First-principles data

orthorhombic indium oxide (Pbca) by HSE06 -> computed least direct gap 2.67 eV [lab value: In2O3 (Ia-3): optical gap = 3.7 eV]
monoclinic thallium indium rhenium oxide (Tl2In3Re5O20) (C2/c) by r2SCAN -> computed least direct gap 2.09 eV
triclinic BiSbF7 (P1) by HSE06 -> computed least direct gap 5.18 eV, computed band gap with spin-orbit coupling 4.74 eV, density 4.67 g/cm³, energy above competing phases 26 meV/atom
tetragonal ordered BeTe0.5Se0.5 (I-42d) by HSE06 -> computed least direct gap 2.93 eV, computed band gap with spin-orbit coupling 2.72 eV
Cs2Sr3Ti4O11F2 (Fmm2) by HSE06 -> computed least direct gap 3.18 eV
tetragonal ordered InSb0.25P0.75 (I-42m) by HSE06 -> computed least direct gap 0.95 eV, computed band gap with spin-orbit coupling 0.85 eV
LiDyS2 (R-3m) by HSE06 (remark: 4f levels left out) -> computed least direct gap 3.92 eV
tetragonal cesium silver uranium bromide (Cs2AgUBr6) (I4/m) by HSE06 -> computed least direct gap 2.60 eV, computed band gap with spin-orbit coupling 2.35 eV
orthorhombic BaCaZn2Ga2O7 (Pna2_1) by HSE06 -> computed least direct gap 4.04 eV
rhombohedral rubidium yttrium telluride (RbYTe2) (R-3m) by HSE06 -> computed least direct gap 2.97 eV, computed band gap with spin-orbit coupling 1.70 eV
Ag2MgSn2Cl8 (P-1) by HSE06 -> computed least direct gap 4.04 eV
monoclinic ZnAl2SiN4 (Cm) by HSE06 -> computed least direct gap 5.25 eV
monoclinic K4Ga2O3(O2)2 (C2) by HSE06 -> computed least direct gap 4.07 eV, computed band gap with spin-orbit coupling 4.07 eV
TiTaVIr3Ge2Bi (Cm) by HSE06 -> computed least direct gap 1.71 eV
monoclinic sodium copper silver arsenide (Na3CuAg2As2) (C2/m) by r2SCAN -> computed least direct gap 0.74 eV, computed band gap with spin-orbit coupling 0.40 eV
NaCa2YTe4 (P2/m) by HSE06 -> computed least direct gap 1.46 eV, computed band gap with spin-orbit coupling 1.17 eV
triclinic KSr2PbCuO4 (P-1) by r2SCAN -> computed least direct gap 1.41 eV
Bi3Al3W2S13 (P312) by HSE06+D3 -> computed least direct gap 1.56 eV, computed band gap with spin-orbit coupling 1.28 eV, density 5.49 g/cm³, energy above competing phases 135 meV/atom
CaSi4O9 (P21) by HSE06 -> computed least direct gap 6.73 eV
orthorhombic cesium tellurate (Pnma) by HSE06 -> computed least direct gap 4.93 eV, computed band gap with spin-orbit coupling 4.93 eV
Al3O4(OH) (P1) by HSE06 -> computed least direct gap 7.30 eV
rhombohedral rubidium indium oxide (RbInO2) (R-3m) by HSE06 -> computed least direct gap 3.80 eV, computed band gap with spin-orbit coupling 3.62 eV
cubic calcium hexafluorosilicate (Pn-3) by HSE06 -> computed least direct gap 9.96 eV
rhombohedral lithium scandium hafnium nitride (Li2ScHfN3) (R3m) by r2SCANh -> computed least direct gap 3.23 eV, computed band gap with spin-orbit coupling 2.41 eV, density 6.42 g/cm³, energy above competing phases 25 meV/atom